Computed values

t-lanthanum orthovanadate, Hf on the vanadium site (Hf_V)
functional: r2SCAN, against HSE06's band edges
donor level below the CBM: 3.56 eV
defect PL peak position: 2.43 eV
classical carrier capture barrier ΔE_b: 1.49 eV

A-lanthanum sesquioxide, interstitial Fe (Feᵢ)
functional: r2SCAN, against HSE06's band edges
donor level below the CBM: 1.13 eV
depth of the defect's deepest level from the nearer band edge: 2.57 eV

Cu₂SiTe₃ (Cc, no. 9), interstitial Zn (Znᵢ)
functional: r2SCAN+rVV10, against HSE06's band edges
donor level below the CBM: 0.47 eV
depth of the defect's deepest level from the nearer band edge: 0.40 eV

Hf₂LiNa₃S₆ (C2/m, no. 12), vanadium on the Hf site
functional: r2SCAN, against HSE06's band edges
donor level below the CBM: 2.26 eV
acceptor charge transition level referenced to the VBM: 1.21 eV
depth of the defect's deepest level from the nearer band edge: 1.21 eV

strontium orthogermanate (Pna2₁, no. 33), As on the Ge site (AsGe)
functional: r2SCAN, against HSE06's band edges
donor level below the CBM: 1.51 eV
acceptor charge transition level referenced to the VBM: 3.96 eV
depth of the defect's deepest level from the nearer band edge: 1.51 eV

moissanite-6H (carborundum), N on the Si site (NSi)
functional: r2SCAN, against HSE06's band edges
donor level below the CBM: 1.07 eV
acceptor charge transition level referenced to the VBM: 2.36 eV

Cu₃PSe₂S₂ (Pmn2₁, no. 31), Ru on the P site (RuP)
functional: r2SCAN, against HSE06's band edges
donor level below the CBM: 1.08 eV
acceptor charge transition level referenced to the VBM: 0.99 eV
depth of the defect's deepest level from the nearer band edge: 0.59 eV
defect PL peak position: 0.94 eV
classical carrier capture barrier ΔE_b: 5.29 eV

Ag₃SbSe₂S₂ (C2, no. 5), interstitial Cu (Cuᵢ)
functional: r2SCAN+rVV10, against HSE06's band edges
donor level below the CBM: 0.05 eV
acceptor charge transition level referenced to the VBM: 1.03 eV
depth of the defect's deepest level from the nearer band edge: 0.05 eV

InY₃O₆ (R3̄, no. 148), interstitial S (Sᵢ)
functional: r2SCAN, against HSE06's band edges
donor level below the CBM: 3.38 eV
acceptor charge transition level referenced to the VBM: 3.68 eV
depth of the defect's deepest level from the nearer band edge: 1.82 eV

GaZnPS (R3m, no. 160), Ti on the Ga site (TiGa)
functional: r2SCAN, against HSE06's band edges
donor level below the CBM: 1.60 eV
acceptor charge transition level referenced to the VBM: 2.00 eV
depth of the defect's deepest level from the nearer band edge: 1.19 eV

Cd3BeO4 (Pmn21), N on O's site
functional: r2SCAN, against HSE06's band edges
donor level below the CBM: 0.98 eV
depth of the defect's deepest level from the nearer band edge: 0.85 eV

Bi₃LuO₆ (R3̄, no. 148), Pb on the Bi site (PbBi)
functional: r2SCAN, against HSE06's band edges
donor level below the CBM: 2.44 eV
depth of the defect's deepest level from the nearer band edge: 1.01 eV
dopant acceptor level above the VBM: 1.01 eV

pyrochlore scandium pyrosilicate (Fd3̄m, no. 227), interstitial F (Fᵢ)
functional: r2SCAN, against HSE06's band edges
donor level below the CBM: 3.99 eV
acceptor charge transition level referenced to the VBM: 1.68 eV
depth of the defect's deepest level from the nearer band edge: 1.68 eV

Cu2Al2Se3S (C2), interstitial Br
functional: r2SCAN, against HSE06's band edges
donor level below the CBM: 1.70 eV
acceptor charge transition level referenced to the VBM: 1.54 eV
depth of the defect's deepest level from the nearer band edge: 0.92 eV

Bi4Te3Se3 (R3m), interstitial Mg
functional: a hydrogen-like model (on r2SCAN+rVV10's band mass)
remark: a hydrogen-like estimate
donor level below the CBM: 0.00 eV
depth of the defect's deepest level from the nearer band edge: 0.00 eV

MoSr₃O₆ (R3̄, no. 148), Mn on the Mo site (MnMo)
functional: r2SCAN, against HSE06's band edges
donor level below the CBM: 3.03 eV
acceptor charge transition level referenced to the VBM: 1.36 eV
depth of the defect's deepest level from the nearer band edge: 1.84 eV